First-principles data

Crystal & Space group & Case & Functional & Remark & Result \\
\hline
monoclinic Ga$_{3}$Sb$_{2}$P$_{5}$ & Cm & fixed Ga$_{3}$Al$_{2}$P$_{5}$ cell & DFT (PBE) & doubtful: a control may not isolate what it is meant to, or may not be quite as described & mean distance to the nearest neighbour 2.378 Å; mean distance from the Sb site to its 4 nearest neighbours 2.693 Å \\
tetragonal Sr$_{2}$ZrPbO$_{6}$ & P4/mmm & fixed Sr$_{2}$TiPbO$_{6}$ cell & DFT (PBE) & - & mean distance to the nearest neighbour 2.217 Å; mean distance from the Zr site to its 6 nearest neighbours 2.048 Å \\
SrGaSnH & P3m1 & - & DFT (PBE) & doubtful & mean distance to the nearest neighbour 2.202 Å \\
NiFe & P-6m2 & -2.4% uniaxial strain along [1-100], other dimensions held & DFT (PBEsol) & - & mean distance to the nearest neighbour 2.428 Å; shortest distance from Fe to its first shell of neighbours 2.428 Å; longest distance from Fe to its first shell of neighbours 2.476 Å \\
cadmium bromide (CdBr$_{2}$) & - & ultrathin sheet & r2SCAN meta-GGA & - & mean distance to the nearest neighbour 2.798 Å; height between the outermost atoms 3.129 Å; lattice constant a 4.018 Å; mean distance from the Br site to its 3 nearest neighbours 2.798 Å \\
HfSTe & P-3m1 & on the lattice of MoSTe & PBE+D3(BJ) & - & mean distance to the nearest neighbour 2.608 Å; mean distance from the Hf site to its 6 nearest neighbours 2.687 Å \\
cubic AgIn & Pm-3m & fixed AgCd cell & r2SCAN meta-GGA & - & mean distance to the nearest neighbour 2.899 Å; mean distance from the In site to its 8 nearest neighbours 2.899 Å \\
orthorhombic CoNi$_{2}$Si$_{6}$ & Immm & (001)-plane biaxial strain: +2.25%, cell clamped out of plane & DFT (PBEsol) & - & mean distance to the nearest neighbour 2.331 Å; shortest distance from Si to its first shell of neighbours 2.319 Å; longest distance from Si to its first shell of neighbours 2.363 Å \\
monoclinic WMo$_{2}$S$_{6}$ & Cm & ε = +1.5% along [010], all other strain components zero & PBE+D3(BJ) & - & mean distance to the nearest neighbour 2.400 Å; shortest distance from W to its first shell of neighbours 2.397 Å; longest distance from W to its first shell of neighbours 2.413 Å \\
orthorhombic GaB$_{7}$N$_{4}$As$_{4}$ & Pmm2 & fixed GaB$_{7}$N$_{4}$P$_{4}$ cell & rev-vdW-DF2 & - & mean distance to the nearest neighbour 1.590 Å; mean distance from the As site to its 3 nearest neighbours 1.866 Å \\
orthorhombic AuScTi$_{2}$O$_{6}$ & Pmm2 & fixed AuScZr$_{2}$O$_{6}$ cell & DFT (PBEsol) & - & mean distance to the nearest neighbour 1.894 Å; mean distance from the Ti site to its 6 nearest neighbours 2.096 Å \\
NiPdSi2 & Pmn21 & on the lattice of PtPdSi2 & DFT (PBE) & - & mean distance to the nearest neighbour 2.420 Å; mean distance from the Ni site to its 10 nearest neighbours 2.683 Å \\
HfPdNi2Ge2 & P4mm & +3.6% shear strain between [100] and [001] & DFT (PBEsol) & - & mean distance to the nearest neighbour 2.447 Å; shortest distance from Pd to its first shell of neighbours 2.543 Å; longest distance from Pd to its first shell of neighbours 2.900 Å \\
trigonal lanthanum lutetium aluminum oxide LaLuAl₂O₆ & No. 164 & on the lattice of YLuAl2O6 & DFT (PBE) & - & mean distance to the nearest neighbour 1.920 Å; mean distance from the La site to its 6 nearest neighbours 2.322 Å \\
tetragonal OsCu$_{3}$ & P4/mmm & fixed FeCu$_{3}$ cell & DFT (PBE) & - & mean distance to the nearest neighbour 2.518 Å; mean distance from the Os site to its 12 nearest neighbours 2.606 Å \\
Au$_{2}$Te$_{2}$S & - & ultrathin sheet & DFT (PBE) & - & mean distance to the nearest neighbour 2.730 Å; height between the outermost atoms 6.367 Å; lattice constant a 3.846 Å; mean distance from the Au site to its 6 nearest neighbours 2.732 Å \\